Simulation summary

HSE06+D3(BJ) run on VPtS2Se2 (space group Pm, No. 6) finished: net moment = 0.20 μB per atom
r2SCAN+D3(BJ) run on MgHg5S6 (space group R32) finished: computed smallest direct gap = 0.433 eV
evGW@r2SCAN run on 4H-ZnS (space group P63mc, No. 186), +1% biaxial strain in the (11-20) plane finished: computed smallest direct gap = 3.865 eV, median energy of the optical transitions = 8.121 eV [experiment: unstrained ZnS (4H, P63mc): band gap = 3.85 eV]
r²SCAN run on AuPbBi (space group Fddd, No. 70) (remark: doubtful) finished: energy relative to the P3m1 structure = 36.35 meV/atom